DFT results

vdW-DF-C09 run on Ca₂IrO₆Rh (space group C2/m, #12) (remark: doubtful: it includes the strain energy of another functional's geometry) finished: enthalpy of mixing ΔH_mix from the Cmcm end members CaIrO₃ and CaRhO₃ = -11.23 meV/atom